Calculated properties

According to hybrid DFT (HSE06), the Fe_Cr defect in CrRh3 in Pm-3m (site fraction 1/8) (remark: doubtful) has a substitution energy E_sub of 0.11 eV.

At the DFT-PBEsol level, the (001) facet of Ta3W4 in I4/mmm (t_film = 11.3 Å) shows a near-Fermi-level density of states (DOS, window half-width ≈ 0.2 eV) of 1.065 states/eV per atom.

According to r2SCAN+SOC, AgInGa5 in P4/mmm has a near-Fermi-level density of states (DOS, window half-width ≈ 0.4 eV) of 0.339 states/eV per atom.

According to DFT-PBEsol, the (101) facet of MoIr3Al2 in P4/mmm (t_film = 13.8 Å) has a near-Fermi-level density of states (DOS, window half-width ≈ 0.2 eV) of 0.387 states/eV per atom.

At the r2SCAN+D3(BJ)-ATM level, the Va_As[0] defect in GaBAs2 in I-42d (64-atom simulation cell, with respect to the elemental phases) shows a defect formation energy of 3.83 eV.

At the DFT (LDA) level, FrCs3H4O4 in P1 (remark: doubtful: it includes the strain energy of another functional's geometry) shows an alloy formation enthalpy from the Cmc21 parent compounds FrHO and CsHO of 1.121 meV atom⁻¹.

At the N12 level, a neutral O vacancy in LiBaOH in P4/nmm (32-atom cell) shows a calculated largest energy gap near the Fermi level of 1.928 eV and a calculated electronic gap between occupied and empty levels of 0.000 eV.

According to HSE12, the (11-20) facet of KVSe2 in P6_3/mmc (t_film = 3.5 Å) (remark: doubtful: the cells may differ in a second way, such as a distortion that only some of them made, so their differences needn't come from the stated change) has an E_vac − E_VBM of 4.75 eV.

According to DFT (r2SCAN), the Mg_i[0] defect in SrMg2WN4 in Pmn2_1 (32 atoms/cell) has a maximum displacement of a host atom from its unrelaxed position of 0.766 angstrom.

At the DFT-PBEsol level, the Zn_Pd defect (13-fold site) in Pd3Au2Al in Cmmm (16.7% Zn doping) shows a near-Fermi-level density of states (DOS, window half-width ≈ 0.4 eV) of 0.298 states/eV per atom.

According to hybrid DFT (HSE06), the (110) facet of ScV2 in I4/mmm (t_film = 4.5 Å) has a workfunction of 2.89 eV.

According to PET-OMAD-S (machine-learned potential), the Va_Pd[0] defect in V2Pd2C in R-3m (35-atom simulation cell, with respect to the elemental phases) has a defect formation energy of 2.15 eV.